Simulation summary

Compound & Space group & Case & Functional & Remark & Result \\
\hline
SnSi₅ & Imm2, No. 44 & at 1.5 GPa & revTPSS & doubtful: the gap is so narrow that the bands may be inverted & hole mass (harmonic mean over directions) 0.200 m_e \\
SI₂ & P4₂/mnm, No. 136 & on the lattice of SeI2 & rSCAN & - & hole mass (harmonic mean over directions) 2.078 m_e \\
θ-Al₂O₃ & - & -2% uniaxial strain along [001] & mBJ & - & hole mass (harmonic mean over directions) 4.088 m_e \\
Ag3AsS3 & C2/c & -1% uniaxial strain along [001] & r2SCAN & - & hole mass (harmonic mean over directions) 1.351 m_e; energy relative to the unstrained cell 0.218 meV/atom; uniaxial stress, positive in tension -0.269 GPa \\
ordered Ga₀.₇₅Al₀.₂₅P & Cm, No. 8 & -1% biaxial strain in the (010) plane & PBEsol & - & hole mass (harmonic mean over directions) 0.251 m_e; energy relative to the unstrained cell 2.460 meV/atom; mean in-plane stress, positive in tension -1.859 GPa \\
HfGeO₄ & P4̄m2, No. 115 & - & PBE & doubtful & hole mass (harmonic mean over directions) 1.668 m_e \\
CuCr4VS8 & F-43m & - & PBE & not the ground state; doubtful & hole mass (harmonic mean over directions) 1.094 m_e \\
ordered Si₀.₅Ge₂.₅N₄ & Cc, No. 9 & -1.6% biaxial strain in the (001) plane & PBE & doubtful & hole mass (harmonic mean over directions) 1.708 m_e \\
LiCNS & P6₃mc, No. 186 & - & PBEsol & - & hole mass (harmonic mean over directions) 1.584 m_e; shear modulus (Hill average) 4.99 GPa; Young's modulus (Hill average) 13.59 GPa; elastic constant C11 16.93 GPa; elastic constant C12 11.36 GPa \\
Ba₃HfZr₂O₉ & Cmmm, No. 65 & - & PBE & doubtful & hole mass (harmonic mean over directions) 1.219 m_e \\
ZrS2 & P42/nmc & - & GLLB-SC & - & hole mass (harmonic mean over directions) 0.603 m_e \\
SrCa3Zn2N4 & Amm2 & +1.5% biaxial strain in the (001) plane, other dimensions held & PBEsol & - & hole mass (harmonic mean over directions) 0.768 m_e; energy relative to the unstrained cell 3.720 meV/atom; mean in-plane stress, positive in tension 2.461 GPa \\